The reaction Mo(NMe2)3* + H2 → MoH(NMe2)2* + HNMe2 on amorphous MoO3 with 4.1 OH per nm² (a model of molybdenum's native oxide), carrying the product of O-H* + Mo(NMe2)4 → O-Mo(NMe2)3* + HNMe2 (at a gas pressure of 10 Pa, in a 1.46 nm² simulation cell) was studied in transition-state theory on optB88-vdW//r2SCAN+rVV10 (remark: not checked against measurements; a structure isn't fully relaxed; its electronic state is in doubt; one patch of a glass that a learned potential made; the precursor's own reaction is doubtful), where its Arrhenius-form activation energy for release of the gaseous product from the surface at 250 °C equals 0.65 eV and its log10 of the desorption rate constant of the gaseous product in s⁻¹ at 250 °C equals 10.9.
Within transition-state theory on r2SCAN+rVV10, the reaction Ru(EtCp)2 → C14H17Ru* + H* (by C-H scission, and then H2O leaves to the gas; Ru(EtCp)2 = bis(ethylcyclopentadienyl)ruthenium) at a full inhibitor layer of pyridine (bound by pyridine → pyridine*; 1.9 per nm²), less one molecule per cell, on Ru(0001) surface covered by disordered RuO2 with 3.8 OH/nm² (Ru native-oxide model) (at a gas pressure of 10 Pa, in a 1.57 nm² simulation cell) (remark: not checked against measurements; one patch of a glass that a learned potential made; with estimated vibrations) is found to have an Arrhenius-form activation energy for release of the gaseous product from the surface at 250 °C of 0.99 eV, a log10 of the product desorption prefactor in s⁻¹ (250 °C) of 13.3 and a log10 of the desorption rate constant of the gaseous product in s⁻¹ at 250 °C of 3.8.
The reaction O-H* + RuCp2 → O-Ru(C5H5)* + CpH (RuCp2 = bis(cyclopentadienyl)ruthenium) on NH2/OH/NH-terminated amorphous Si2N2O (1.7, 3.4 and 3.4 groups/nm², respectively) (at a gas pressure of 10 Pa, in a 1.18 nm² simulation cell) was studied in transition-state theory on r2SCAN+rVV10 (remark: not checked against measurements; its edge-sharing tetrahedra may be unusually reactive; one patch of a glass that a learned potential made; the slab has a lower form), where its Arrhenius-form activation energy for release of the gaseous product from the surface at 250 °C equals 1.62 eV, its log10 of the product desorption prefactor in s⁻¹ (250 °C) equals 18.9 and its log10 of the desorption rate constant of the gaseous product in s⁻¹ at 250 °C equals 3.3.
The reaction N-H* + Ru(EtCp)2 → N-Ru(EtCp)* + EtCpH (Ru(EtCp)2 = bis(ethylcyclopentadienyl)ruthenium) on Si3N4 (amorphous, 4.3 F and 4.3 NH per nm² of surface) (at a gas pressure of 10 Pa, in a 1.16 nm² simulation cell) was studied in transition-state theory on optB88-vdW//r2SCAN+rVV10 (remark: not checked against measurements; its edge-sharing tetrahedra may be unusually reactive; one patch of a glass that a learned potential made; the slab has a lower form), where its Arrhenius-form activation energy for release of the gaseous product from the surface at 250 °C equals 1.66 eV and its log10 of the desorption rate constant of the gaseous product in s⁻¹ at 250 °C equals 3.6.
The reaction C3H9OSi* + H* → C3H10OSi at a full inhibitor layer of (dimethylamino)trimethylsilane (bound by SiMe3(NMe2) + H* → SiC3H9* + C2H7N; 3.1 per nm²) on hydroxyl-covered (-111) face of monoclinic-phase HfO2 with 2.3 singly coordinated and 2.3 bridging OH species per nm² (simulation cell cross-section 1.31 nm²) was studied in transition-state theory on optB88-vdW//r2SCAN+rVV10 (remark: r2SCAN+rVV10 missed its lab check on layers' densities and losses), where its Arrhenius-form activation energy for release of the gaseous product from the surface at 250 °C equals 1.24 eV and its log10 of the desorption rate constant of the gaseous product in s⁻¹ at 250 °C equals 6.3.
Within transition-state theory on optB88-vdW//r2SCAN+rVV10, the reaction Ru(chd)(C6H5)* + H2 → Ru(C6H5)(H2)* + chd (with the co-reactant's H-H bond parted) on Cu2O(100) with 5.6 bridging OH per nm² (a model of copper's native oxide), carrying the product of Ru(C6H6)(chd) → C12H13Ru* + H* (by C-H scission, and then H2O leaves to the gas, taking the surface's OH with it) (at a gas pressure of 10 Pa, in a 1.43 nm² simulation cell) (remark: not checked against measurements; the precursor's own reaction is doubtful; with estimated vibrations) is found to have an Arrhenius-form activation energy for release of the gaseous product from the surface at 250 °C of 0.71 eV and a log10 of the desorption rate constant of the gaseous product in s⁻¹ at 250 °C of 9.3.
Within transition-state theory on optB88-vdW//r2SCAN+rVV10, the reaction C4H3S* + H2O → thiophene + OH* at a full inhibitor layer of thiophene (bound by thiophene → C4H3S* + ½ H2; 4.7 per nm²) on bare (111) face of copper (at a gas pressure of 10 Pa, in a 1.48 nm² simulation cell) (remark: r2SCAN+rVV10 missed its lab check on layers' densities and losses; the reference surface relaxed to a lower form; the surface rearranged as it relaxed) is found to have an Arrhenius-form activation energy for release of the gaseous product from the surface at 250 °C of 0.59 eV and a log10 of the desorption rate constant of the gaseous product in s⁻¹ at 250 °C of 10.1.
The reaction O-H* + Co(iPr-amd)2 → O-Co(iPr-amd)* + HiPr-amd (Co(iPr-amd)2 = bis(N,N'-diisopropylacetamidinato)cobalt) on methylated amorphous SiO2 (a model of SiOCH), with 2.8 Si-CH3 and 1.4 OH per nm² (1.45 nm² cell, gas at 10 Pa) was studied in transition-state theory on rev-vdW-DF2//r2SCAN+rVV10 (remark: not checked against measurements; one patch of a glass that a learned potential made; the slab may have a lower form), where its Arrhenius-form activation energy for release of the gaseous product from the surface at 250 °C equals 0.85 eV and its log10 of the desorption rate constant of the gaseous product in s⁻¹ at 250 °C equals 11.3.
The reaction [CH3O]* + Mo(CO)6 → [CH3O]Mo(CO)5* + CO at a full inhibitor layer of trimethoxy(propyl)silane (bound by Si(nPr)(OMe)3 → SiC5H13O2* + CH3O*; 1.7 per nm²), less one molecule per cell, on clean TiN (100) facet (at a gas pressure of 10 Pa, in a 1.78 nm² simulation cell) was studied in transition-state theory on r2SCAN+rVV10 (remark: not checked against measurements; an upper limit; other bonds change too; with estimated vibrations), where its Arrhenius-form activation energy for release of the gaseous product from the surface at 250 °C equals 1.32 eV, its log10 of the product desorption prefactor in s⁻¹ (250 °C) equals 17.4 and its log10 of the desorption rate constant of the gaseous product in s⁻¹ at 250 °C equals 4.6.
Within transition-state theory on optB88-vdW//r2SCAN+rVV10, the reaction Ru(EtCp)(C7H8)* + H2 → RuH(C7H8)* + EtCpH on wurtzite CoO(0001) with 5.7 bridging OH per nm² (a model of cobalt's native oxide), carrying the product of Ru(EtCp)2 → C14H17Ru* + H* (by C-H scission, and then H2O leaves to the gas, taking the surface's OH with it) (at a gas pressure of 10 Pa, in a 1.40 nm² simulation cell) (remark: not checked against measurements; other bonds change too; the precursor's own reaction is doubtful; this method nearly closes the oxide's gap) is found to have an Arrhenius-form activation energy for release of the gaseous product from the surface at 250 °C of 0.89 eV and a log10 of the desorption rate constant of the gaseous product in s⁻¹ at 250 °C of 9.0.
Within transition-state theory on r2SCAN+rVV10, the reaction [C6H6N]* + MoCl5 → Cl* + [C6H6N]MoCl4 at a full inhibitor layer of aniline (bound by aniline + OH* → C6H6N* + H2O; 3.3 per nm²) on (0001)-oriented hexagonal La2O3 with a hydroxyl-terminated surface carrying 10.0 OH sites per nm² (at a gas pressure of 10 Pa, in a 1.20 nm² simulation cell) (remark: not checked against measurements; other bonds change too; the slab has a lower form; the surface has many forms, and lower ones may exist; with estimated vibrations) is found to have an Arrhenius-form activation energy for release of the gaseous product from the surface at 400 °C of 0.95 eV, a log10 of the product desorption prefactor in s⁻¹ (400 °C) of 19.8 and a log10 of the desorption rate constant of the gaseous product in s⁻¹ at 400 °C of 12.7.
Within transition-state theory on HSE06-D3(BJ)//r2SCAN+rVV10, the reaction Ru(PhEt)(Et-chd) → RuC8H12* + C8H10* (and then C8H10 leaves to the gas; Ru(PhEt)(Et-chd) = (1-ethyl-1,4-cyclohexadiene)(ethylbenzene)ruthenium) on amorphous Ta2O5 film surface with an areal OH density of 4.7/nm² (at a gas pressure of 10 Pa, in a 1.27 nm² simulation cell) (remark: not checked against measurements; one patch of a glass that a learned potential made; the slab has a lower form) is found to have an Arrhenius-form activation energy for release of the gaseous product from the surface at 250 °C of 0.76 eV and a log10 of the desorption rate constant of the gaseous product in s⁻¹ at 250 °C of 10.0.
Within transition-state theory on ωB97M-V//r2SCAN+rVV10, the reaction O-H* + MoO2Cl2 → O-MoO2Cl* + HCl at a full inhibitor layer of butylsilane (bound by SiH3(nBu) + H* → SiC4H11* + H2; 2.7 per nm²), less one molecule per cell, on amorphous Al2O3 with 7.2 OH per nm² (1.11 nm² cell, gas at 10 Pa) (remark: not checked against measurements; one patch of a glass that a learned potential made; the separated products may be too high; the slab has a lower form; with estimated vibrations) is found to have an Arrhenius-form activation energy for release of the gaseous product from the surface at 400 °C of 0.39 eV and a log10 of the desorption rate constant of the gaseous product in s⁻¹ at 400 °C of 13.1.
Within transition-state theory on optB88-vdW//r2SCAN+rVV10, the reaction C4H10O3P* + H2 → BuPO3H2 + H* at a full inhibitor layer of butylphosphonic acid (bound by BuPO3H2 + OH* → PC4H10O3* + H2O; 1.4 per nm²) on amorphous WO3 with 4.1 OH per nm² (a model of tungsten's native oxide) (1.46 nm² cell, gas at 10 Pa) (remark: r2SCAN+rVV10 missed its lab check on layers' densities and losses; one patch of a glass that a learned potential made; other bonds change too) is found to have an Arrhenius-form activation energy for release of the gaseous product from the surface at 250 °C of 1.16 eV and a log10 of the desorption rate constant of the gaseous product in s⁻¹ at 250 °C of 9.4.
Within transition-state theory on ωB97M-V//r2SCAN+rVV10, the reaction O-H* + MoF6 → O-MoF5* + HF (with that O pulled off the surface in the product's settled form) on amorphous InGaZnO4 film surface with an areal OH density of 6.9/nm² (at a gas pressure of 10 Pa, in a 1.16 nm² simulation cell) (remark: not checked against measurements; a lower, reacted state exists; one patch of a glass that a learned potential made; other bonds change too; the slab has a lower form; with estimated vibrations) is found to have an Arrhenius-form activation energy for release of the gaseous product from the surface at 250 °C of 0.82 eV and a log10 of the desorption rate constant of the gaseous product in s⁻¹ at 250 °C of 8.5.
The reaction O-[C3H9Si]* + Hf(NMe2)4 → O-Hf(NMe2)3* + [C3H9Si]NMe2 (Hf(NMe2)4 = tetrakis(dimethylamido)hafnium) at a full inhibitor layer of (dimethylamino)trimethylsilane (bound by SiMe3(NMe2) → SiC3H9* + C2H6N*; 1.1 per nm²) on (2×2) oxygen-covered Ru(0001) surface (¼ ML in threefold hcp sites) (at a gas pressure of 10 Pa, in a 1.76 nm² simulation cell) was studied in transition-state theory on optB88-vdW//r2SCAN+rVV10 (remark: not checked against measurements; the separated products may be too high; with estimated vibrations), where its Arrhenius-form activation energy for release of the gaseous product from the surface at 250 °C equals 1.55 eV and its log10 of the desorption rate constant of the gaseous product in s⁻¹ at 250 °C equals 4.9.